1. methylated amorphous SiO2 (a model of SiOCH), with 2.8 Si-CH3 and 1.4 OH per nm², reaction C4H12NSi* + H2 → C4H13NSi + H* at a full inhibitor layer of bis(dimethylamino)dimethylsilane (bound by SiMe2(NMe2)2 + H* → SiC4H12N* + C2H7N; 0.7 per nm²), 1.45 nm² cell: ωB97M-V//r2SCAN+rVV10 (remark: r2SCAN+rVV10 missed its lab check on layers' densities and losses; one patch of a glass that a learned potential made; the slab may have a lower form) E_TS − E_IS, with the adsorbed state as initial state (IS) 2.71 eV, apparent activation energy relative to the separated reactants 2.64 eV, reaction energy to the adsorbed products, relative to the separated reactants 1.08 eV, E(separated products) − E(separated reactants) 1.66 eV, desorption energy of the gaseous by-product 0.58 eV
2. Si(100)-(2×1), with one F on each dimer atom, etch step (*Ge)SiF3 + F(g) → *Ge• + SiF4(g) (F• breaking the last Si-Ge back bond, from the Si side; once the site has reacted with 2 F2; Ge in place of three of the site's Si neighbours), 1.18 nm² cell: r2SCAN+rVV10 (remark: this method missed its lab check on barriers; no saddle was found; semilocal DFT tends to lower or remove radicals' barriers) activation barrier from the start of the path 0.00 eV, overall barrier including desorption (largest rise from any state to a later one) 0.53 eV